DFT results

* BaNdFe2O5 in Pmma: r2SCAN+U and PBEsol+U ε_s 27.8
* MgP2O6 in C2/c: r2SCAN meta-GGA ε_s 5.4
* K2SrTa2O7 in I4/mmm: r2SCAN meta-GGA ε_s 42.8
* CaNi2O4 in P2/c: r2SCAN+U and HSE06 ε_s 10.0
* BaMgZn2F8 in P-1: r2SCAN meta-GGA ε_s 7.5
* LaCuOTe in P4/nmm: r2SCAN meta-GGA ε_s 19.3
* Ag3(SeO4)F in P-43m: r2SCAN meta-GGA ε_s 9.2
* Sr2ZnGe2OS6 in P-421m: r2SCAN meta-GGA ε_s 8.5
* Y2(CN2)3 in R-3c: r2SCAN meta-GGA ε_s 8.3
* Sm3AgSiS7 in P63: r2SCAN meta-GGA ε_s 15.2
* CdBeTe2 in Pmn21: r2SCAN and r2SCAN+rVV10 ε_s 9.8
* Ba3Sr2CaTe6 in C2/m: r2SCAN and r2SCAN+rVV10 ε_s 11.1
* Ag2(NH3)4SO4 in P-421c: r2SCAN and r2SCAN+rVV10 ε_s 5.4 [experiment: static permittivity = 5.29 (single crystal, along c, 293 K)]
* LiFeSiO4 in Pc: r2SCAN+U and HSE06 ε_s 6.0
* BaSrAuBi in F-43m: r2SCAN and r2SCAN+rVV10 ε_s 30.1
* SrHfSi2O7 in C2: r2SCAN meta-GGA ε_s 11.1
* HfZrO4 in P21/c: r2SCAN meta-GGA ε_s 30.3 [experiment: Hf0.5Zr0.5O2 (alloy, mixed orthorhombic/tetragonal): static permittivity = 36 (298 K, 10 nm ALD film, oxygen-rich (10 s ozone dose), 1 kHz, zero bias, small-signal capacitance)]
* CaCuScTeSe2 in Cmcm: r2SCAN meta-GGA ε_s 20.5
* MgZnPdO4 in Imma: r2SCAN meta-GGA ε_s 10.7
* MgV3O8 in C2/c: r2SCAN+U and HSE06 ε_s 10.7
* ZrSnS4 in C2/m: r2SCAN and r2SCAN+rVV10 ε_s 30.7
* MgCdZn2S4 in I-42m: r2SCAN meta-GGA ε_s 8.1
* WMoTe2Se2 in P-6m2: r2SCAN and r2SCAN+rVV10 ε_s 14.7
* VBr2 in P-3m1: r2SCAN+U+rVV10 and HSE06 ε_s 4.7